First-principles data

Task: estimate the GGA-PBEsol result for monoclinic Pt4CoNiCu8 [P2/m].
Answer: mean density of states in a window of roughly ±0.4 eV centred on E_F 0.621 states/eV per atom, spin polarization P close to the Fermi level -35.16 %, largest local spin magnetic moment μ_spin 1.656 μ_B and formation energy referenced to the R-3m phases of Pt2NiCu4 and Pt2CoCu4 4.122 meV/atom

Task: estimate the r2SCAN+rVV10 result for a zirconium atom occupying a scandium lattice site (next to 5 Cl and 1 Co) in rhombohedral Sc7CoCl12 [R-3] (substituted fraction x = 1/14) (remark: doubtful: it includes the strain energy of another functional's geometry).
Answer: substitution energy 0.76 eV

Q: What does GGA-PBEsol give for a cadmium atom occupying a gallium lattice site in tetragonal Cu2InGaSe4 [I-42m] (substituted fraction x = 1/4)?
A: The substitution energy is 0.52 eV.

Q: What does r2SCAN meta-GGA give for a palladium atom occupying a gold lattice site in cubic Ca2AuAg [Fm-3m] (substituted fraction x = 1/8)?
A: The mean density of states in a window of roughly ±0.4 eV centred on E_F is 0.591 states/eV per atom.

Q: What does HSE06 hybrid DFT give for an antimony atom occupying a copper lattice site in stannite-type Cu2ZnSiTe4 (substituted fraction x = 1/8)?
A: The calculated widest DOS gap near the Fermi level E_F is 0.441 eV and the calculated electronic gap between occupied and empty levels is 0.000 eV.
In experiments on undoped Cu2ZnSiTe4 (tetragonal, I-42m), the band gap is 1.47 eV.

Q: What does GGA-PBEsol give for tetragonal Zr5Fe4Co [P4/mmm]?
A: The volume is 15.3 A^3/atom.

Task: estimate the GGA-PBEsol result for monoclinic Ca2Au2Al [C2/c].
Answer: ΔE_f -0.69 eV per atom

Task: estimate the OFR2 result for V substituting for Nb (site 2 of 2) in NbIr [Pmma] (1 in 12) (remark: doubtful: it includes the strain energy of another functional's geometry).
Answer: substitution energy 0.21 eV

Task: estimate the GGA-PBEsol result for tetragonal In2TiFCl4 [P4/mmm].
Answer: length of lattice vector a 7.252 Å, c lattice constant 3.906 Å, density 3.543 g/cm³, avg. NN distance r_NN 2.497 Å and average distance d_avg from Ti to the 2 nearest atoms 1.953 Å

Q: What does HSE12s give for cubic Ba2TaRuO6 [Fm-3m]?
A: The largest local spin magnetic moment μ_spin is 0.862 μ_B.

Q: What does DFT-LDA give for orthorhombic TiCoAs(010) [Pnma] (3.7 Å slab)?
A: The mean density of states in a window of roughly ±0.2 eV centred on E_F is 1.105 states/eV per atom.

Task: estimate the GGA-PBEsol result for a strontium atom occupying an yttrium lattice site (15-fold site) in hexagonal Y5Si3 [P63/mcm] (substituted fraction x = 1/20).
Answer: mean density of states in a window of roughly ±0.4 eV centred on E_F 0.688 states/eV per atom

Q: What does GGA-PBEsol give for monoclinic ZnCd5Be2S4Te4 [Cm]?
A: The ΔE_f is -0.50 eV per atom.

Q: What does r2SCAN meta-GGA give for an yttrium atom occupying a hafnium lattice site in orthorhombic HfCrSi [Pnma] (substituted fraction x = 1/8)?
A: The mean density of states in a window of roughly ±0.4 eV centred on E_F is 0.529 states/eV per atom.

Task: estimate the r2SCAN meta-GGA result for tetragonal V2MnRu3 [P4/mmm] (remark: not the ground state).
Answer: bulk modulus B_0 221 GPa

Task: estimate the r2SCAN meta-GGA result for SrPtZn [Pnma].
Answer: volume 21.7 A^3/atom

Task: estimate the HISS result for rhombohedral Ba2RhNi2(10-10) [R-3m] (3.7 Å slab) (remark: doubtful: a label or description may not fit the structure that was computed).
Answer: electron work function 2.24 eV

Q: What does r2SCAN meta-GGA give for tetragonal WRh2Cu(100) [I4/mmm] (7.7 Å slab)?
A: The electron work function is 4.85 eV.

Task: estimate the r2SCAN meta-GGA result for orthorhombic Cd2Zn3S4Se(100) [Imm2] (7.9 Å slab).
Answer: CBM depth below vacuum 3.81 eV

Q: What does HSE06 hybrid DFT give for orthorhombic ZrNiIr [Imma] (remark: doubtful: it includes the strain energy of another functional's geometry)?
A: The formation energy referenced to the Fd-3m phases of ZrNi2 and ZrIr2 is -125.2 meV/atom.

Q: What does r2SCAN+rVV10 give for a bromine atom occupying a selenium lattice site in a sheet of SnZnSSe (x_Br = 25%)?
A: The cell spin magnetic moment is 1 μ_B and the largest local spin magnetic moment μ_spin is 0.156 μ_B.

Task: estimate the HISS result for orthorhombic RbSrCl3(001) [Pnma] (11.4 Å slab).
Answer: calculated band gap E_g 6.52 eV

Task: estimate the optPBE-vdW result for monoclinic RuZnO4 [P2/c].
Answer: mean density of states in a window of roughly ±0.4 eV centred on E_F 0.651 states/eV per atom

Task: estimate the r2SCAN meta-GGA result for trigonal Ba2SeH2(10-11) [P-3m1] (13.9 Å slab).
Answer: calculated band gap E_g 2.48 eV